Calculated properties

When Sr₂NbN₃ in C2/c is calculated with r2SCAN+rVV10, the shear modulus of elasticity is 42 GPa and the E-modulus is 107 GPa.
When orthorhombic PrGaO₃ is calculated with r2SCANh (remark: 4f moments left out), the net spin moment is 0.00 Bohr magnetons per atom.
When LiGeSbTe₃ in Cm (NSP calculation) is calculated with r²SCAN, the calculated density is 5.64 g/cm^3 and the cohesion energy is 2.81 eV atom⁻¹.
When ZnPtO3 in R-3 is calculated with r2SCAN+rVV10, the atomic volume is 10.7 Å³/atom.
When wurtzite-derived Mg2SbN3 in Cmc21 is calculated with HSE06, the computed band gap is 2.73 eV.
When ZnIn in P63/mmc is calculated with r²SCAN, the calculated density is 7.10 g/cm^3, the energy above the lowest-energy combination of other phases is 23 meV atom⁻¹, the cohesion energy is 1.92 eV atom⁻¹ and the D(EF) is 0.30 per eV per atom.
We ran r²SCAN on Heusler ScPd₂Al and found that its resistivity ρ at 300 K is 19.6 uOhm cm.
When Pd₅GaBi in P4/mmm is calculated with Eliashberg theory (on r2SCAN's linear response, with PBEsol's spin-orbit correction), the electronic heat capacity coefficient calculated with r2SCAN, after any correction for spin-orbit interaction is 5.05 mJ/(mol K²), the anisotropic Eliashberg Tc (r2SCAN, with any spin-orbit correction) is 0.0 K, the electron-phonon coupling constant λ is 0.20, the superconducting critical temperature Tc (isotropic Migdal–Eliashberg, r2SCAN, with any spin–orbit coupling correction) is 0.0 K, the electron–phonon coupling constant times mean square phonon energy (r2SCAN, including any spin–orbit correction) is 30 meV² and the logarithmic average phonon frequency ω_log is 10.0 meV.
We ran r2SCAN+rVV10 on MgRh₂ in Pnma and found that its E_form is -0.19 eV atom⁻¹.
When CuHg₂InSe₄ in Cm (temperature: 300) is calculated with PET-MAD, anharmonic (SCPH), on a structure that the potential relaxed and DFT didn't, the anharmonicity measure σ^A at room temperature without zero-point motion (SCPH, machine-learned potential) is 0.34.
We ran HSE06+D3 on AuAsS in P2₁ (NSP calculation) and found that its E_form is 0.03 eV atom⁻¹.
When La₄Cu in I4/m is calculated with anisotropic Eliashberg theory in PBEsol, the anisotropic Eliashberg Tc is 7.0 K.
We ran r2SCAN+U on Cu₃SiO₅ in C2/m and found that its maximum local magnetic moment is 0.73 Bohr magnetons, its saturation magnetisation μ_0M_s is 0.00 T and its energy advantage of parallel spin alignment over the best alternative arrangement is -7 meV per magnetic atom.
We ran G0W0 from r2SCAN on Ga₂SbP in I4̄2d and found that its Nv*K* (holes, G_0W_0) is 0.9, its G0W0 hole effective mass along the lightest direction is 0.31 m₀, its one-shot GW effective mass of holes in the heaviest direction is 0.45 m₀, its assured hole complexity factor (G0W0) is 0.9 and its assured hole DOS mass mdh from single-shot GW is 0.37 m₀.
When bcc SF₆ in Im3̄m is calculated with rev-vdW-DF2, the E_form is -1.78 eV atom⁻¹.
When Ta₃V₂B₆ in Cmmm is calculated with the Boltzmann equation for a metal (on r2SCAN's electron-phonon coupling, with PBEsol's spin-orbit correction), the electronic mean free path ℓ at room temperature from r²SCAN, with any spin–orbit coupling correction included is 10.2 nm, the r2SCAN electron-phonon resistivity at room temperature, SOC-corrected where applicable is 14.32 uOhm cm, the r2SCAN resistivity of a square wire of width 8 nm at room temperature, including any spin-orbit correction is 26.3 uOhm cm, the Drude scattering time τ at room temperature is 17.3 fs, the ρ_max/ρ_min over directions (r2SCAN, SOC-corrected where applicable) is 1.21 and the ρph(300 K) along the best-conducting direction (r2SCAN, SOC-corrected where applicable) is 13.28 uOhm cm.
When Fe₂Al₃Si in Fd3̄m is calculated with r²SCAN, the rms electron velocity at the Fermi level is 1.32 10⁵ m/s, the ωp,a is 1.05 eV, the b-axis plasma frequency is 1.05 eV and the plasma frequency for light polarized along c is 1.05 eV.
We ran r2SCAN+rVV10 on HgAsP in R3m and found that its computed band gap is 0.58 eV.
We ran r2SCAN+rVV10 on LaY₂Te₄ in Cmcm and found that its calculated density is 5.91 g/cm^3, its energy above the lowest-energy combination of other phases is 17 meV atom⁻¹, its cohesion energy is 4.98 eV atom⁻¹ and its D(EF) is 0.40 per eV per atom.
We ran r²SCAN on the (100) surface of MnSc2S4 in Fd-3m and found that its ionization potential is 5.97 eV.
We ran r²SCAN on Na₅BiO₅ in C2/m and found that its shear modulus of elasticity is 43 GPa and its E-modulus is 106 GPa.
When PrZnSn in P6₃/mmc is calculated with r²SCAN, the E_form is -0.74 eV atom⁻¹.
We ran r²SCAN on BeZnSn₂As₄ in I4̄ and found that its computed band gap is 0.80 eV.
When the (101̄2) surface plane of BaTa₂O₆ in P3̄1m is calculated with r²SCAN, the surface energy per unit area is 0.72 J/m2.